Simulation summary

RhSn (P2₁3) by DFT-r2SCAN -> root-mean-square displacement of Rh along one axis at 0 K 0.037 Å, root-mean-square displacement of Sn along one axis at 0 K 0.034 Å
Ga₂AlN₃ (Imm2) by DFT-r2SCAN -> root-mean-square displacement of Ga along one axis at 0 K 0.035 Å, root-mean-square displacement of Al along one axis at 0 K 0.042 Å, root-mean-square displacement of N along one axis at 0 K 0.048 Å
Zr₅Pb₃O (P6₃/mcm) by DFT-r2SCAN -> root-mean-square displacement of Zr along one axis at 0 K 0.038 Å, root-mean-square displacement of Pb along one axis at 0 K 0.030 Å, root-mean-square displacement of O along one axis at 0 K 0.068 Å
Ca₅Pt₂ (C2/c) by DFT-r2SCAN -> root-mean-square displacement of Ca along one axis at 0 K 0.057 Å, root-mean-square displacement of Pt along one axis at 0 K 0.039 Å
RbCuCl₃ (C2/c) by r2SCAN+rVV10 -> root-mean-square displacement of Rb along one axis at 0 K 0.060 Å, root-mean-square displacement of Cu along one axis at 0 K 0.052 Å, root-mean-square displacement of Cl along one axis at 0 K 0.063 Å
NdZnSbO (P4/nmm) by DFT-r2SCAN -> root-mean-square displacement of Nd along one axis at 0 K 0.034 Å, root-mean-square displacement of Zn along one axis at 0 K 0.052 Å, root-mean-square displacement of Sb along one axis at 0 K 0.041 Å, root-mean-square displacement of O along one axis at 0 K 0.056 Å
Ba₂ZnS₂F₂ (P4̄m2) by DFT-r2SCAN -> root-mean-square displacement of Ba along one axis at 0 K 0.038 Å, root-mean-square displacement of Zn along one axis at 0 K 0.048 Å, root-mean-square displacement of S along one axis at 0 K 0.054 Å, root-mean-square displacement of F along one axis at 0 K 0.064 Å
YOF (Pnma) by DFT-r2SCAN -> root-mean-square displacement of Y along one axis at 0 K 0.034 Å, root-mean-square displacement of O along one axis at 0 K 0.053 Å, root-mean-square displacement of F along one axis at 0 K 0.065 Å
LiInSiO₄ (Pnma) by DFT-r2SCAN -> root-mean-square displacement of Li along one axis at 0 K 0.094 Å, root-mean-square displacement of In along one axis at 0 K 0.033 Å, root-mean-square displacement of Si along one axis at 0 K 0.041 Å, root-mean-square displacement of O along one axis at 0 K 0.055 Å
Ca₄Se₃S (P4/mmm) by r2SCAN+rVV10 -> root-mean-square displacement of Ca along one axis at 0 K 0.051 Å, root-mean-square displacement of Se along one axis at 0 K 0.042 Å, root-mean-square displacement of S along one axis at 0 K 0.054 Å
ZrGa2 (Cmmm) by DFT-r2SCAN -> root-mean-square displacement of Zr along one axis at 0 K 0.035 Å, root-mean-square displacement of Ga along one axis at 0 K 0.043 Å
SrAu₂Si₂ (I4/mmm) by DFT-r2SCAN -> root-mean-square displacement of Sr along one axis at 0 K 0.041 Å, root-mean-square displacement of Au along one axis at 0 K 0.038 Å, root-mean-square displacement of Si along one axis at 0 K 0.052 Å
Zr₂Se₃S₃ (Pm) by r2SCAN+rVV10 -> root-mean-square displacement of Zr along one axis at 0 K 0.036 Å, root-mean-square displacement of Se along one axis at 0 K 0.041 Å, root-mean-square displacement of S along one axis at 0 K 0.054 Å
ZnSiAsP (Cc) by DFT-r2SCAN -> root-mean-square displacement of Zn along one axis at 0 K 0.046 Å, root-mean-square displacement of Si along one axis at 0 K 0.047 Å, root-mean-square displacement of As along one axis at 0 K 0.040 Å, root-mean-square displacement of P along one axis at 0 K 0.047 Å
In(SeO₃)F (P1̄) by DFT-r2SCAN -> root-mean-square displacement of In along one axis at 0 K 0.035 Å, root-mean-square displacement of Se along one axis at 0 K 0.040 Å, root-mean-square displacement of O along one axis at 0 K 0.064 Å, root-mean-square displacement of F along one axis at 0 K 0.070 Å
Y3C4 (P4/mnc) by DFT-r2SCAN -> root-mean-square displacement of Y along one axis at 0 K 0.036 Å, root-mean-square displacement of C along one axis at 0 K 0.061 Å
La₂TiVO₆ (P2₁/c) by r2SCAN+U -> root-mean-square displacement of La along one axis at 0 K 0.034 Å, root-mean-square displacement of Ti along one axis at 0 K 0.037 Å, root-mean-square displacement of V along one axis at 0 K 0.037 Å, root-mean-square displacement of O along one axis at 0 K 0.058 Å
BaYMn₂O₅ (P4/nmm) by r2SCAN+U -> root-mean-square displacement of Ba along one axis at 0 K 0.038 Å, root-mean-square displacement of Y along one axis at 0 K 0.036 Å, root-mean-square displacement of Mn along one axis at 0 K 0.038 Å, root-mean-square displacement of O along one axis at 0 K 0.060 Å
NiAsSe (P213) by DFT-r2SCAN -> root-mean-square displacement of Ni along one axis at 0 K 0.041 Å, root-mean-square displacement of As along one axis at 0 K 0.039 Å, root-mean-square displacement of Se along one axis at 0 K 0.038 Å
post-perovskite CaPtO₃ by DFT-r2SCAN -> root-mean-square displacement of Ca along one axis at 0 K 0.045 Å, root-mean-square displacement of Pt along one axis at 0 K 0.024 Å, root-mean-square displacement of O along one axis at 0 K 0.051 Å
Hg₂Ni₂OF₆ (Fd3̄m) by r2SCAN+U -> root-mean-square displacement of Hg along one axis at 0 K 0.034 Å, root-mean-square displacement of Ni along one axis at 0 K 0.039 Å, root-mean-square displacement of O along one axis at 0 K 0.059 Å, root-mean-square displacement of F along one axis at 0 K 0.062 Å
Co₂Si(P₂O₇)₂ (C2/c) by r2SCAN+U -> root-mean-square displacement of Co along one axis at 0 K 0.043 Å, root-mean-square displacement of Si along one axis at 0 K 0.040 Å, root-mean-square displacement of P along one axis at 0 K 0.041 Å, root-mean-square displacement of O along one axis at 0 K 0.059 Å
AlVMoO₇ (Pnma) by DFT-r2SCAN -> root-mean-square displacement of Al along one axis at 0 K 0.044 Å, root-mean-square displacement of V along one axis at 0 K 0.040 Å, root-mean-square displacement of Mo along one axis at 0 K 0.033 Å, root-mean-square displacement of O along one axis at 0 K 0.063 Å
(VO)₂F₄·3H₂O (C2/c) by r2SCAN+U+rVV10 -> root-mean-square displacement of V along one axis at 0 K 0.042 Å, root-mean-square displacement of O along one axis at 0 K 0.070 Å, root-mean-square displacement of H along one axis at 0 K 0.140 Å, root-mean-square displacement of F along one axis at 0 K 0.063 Å